1. K4BeP2 [R-3m]: r²SCAN+rVV10 average self-force constant of K 28 N/m, average self-force constant of Be 158 N/m, average self-force constant of P 104 N/m
2. orthorhombic germanous oxide (GeO) [Pbcm, no. 57]: r²SCAN+rVV10 E$_{form}$ -1.1 eV atom⁻¹; vs expt.: GeO (phase not stated): formation enthalpy -262 kJ/mol (298 K)
3. monoclinic zirconium(IV) fluoride (ZrF$_{4}$) [P2$_{1}$/c, no. 14], temp. 300 K: DFT (r2SCAN) 50% thermal conductivity accumulation frequency 67 cm-1, 90% thermal conductivity accumulation frequency 189 cm-1
4. NiSi2 [Cmce]: DFT (r2SCAN) average self-force constant of Ni 183 N/m, average self-force constant of Si 154 N/m
5. monoclinic Sn$_{2}$CaF$_{6}$ [C2/c, no. 15]: DFT (r2SCAN) average self-force constant of Ca 122 N/m, average self-force constant of Sn 176 N/m, average self-force constant of F 86 N/m
6. LiMnVF6 [P42nm]: r²SCAN+U E_above_hull 8 meV atom⁻¹, density 3.59 g cm⁻³; vs expt.: LiMnVF6 (trigonal, LiMnGaF6 type, P321): density 3.705 g/cm³ (X-ray density)
7. HgGeS [Pmmn]: r²SCAN+rVV10 bandgap calculated with spin–orbit coupling (SOC) 0.00 eV
8. orthorhombic Co$_{3}$Rb$_{2}$S$_{4}$ [Ibam, no. 72]: DFT (r2SCAN) maximum phonon frequency 350 cm-1, frequency of the uppermost LO branch as q → 0 350 cm-1, average phonon frequency 176 cm-1, Θ$_{D}$ from the first moment of the phonon DOS 338 K, maximum phonon gap width Δω$_{max}$ 41 cm-1, vibrational energy at 0 K 32.8 meV atom⁻¹